Computed values

Crystal & Case & Functional & Remark & Stable charge with the Fermi level at the VBM of amorphous InGaZnO4 [e] & Stable charge with the Fermi level at the CBM of amorphous InGaZnO4 [e] \\
\hline
O interstitial at the a-SiO₂/a-InGaZnO₄ interface, structural model 2 & within the a-InGaZnO₄ film, 1.1 Å away from interface no. 2, (2 In, 1 Zn)-coordinated at net charge +2, (2 In, 1 Zn)-coordinated at net charge -2 & HISS & one site in one model; shallow levels aren't counted; the defect moves or rebonds away from this site & 2 & -2 \\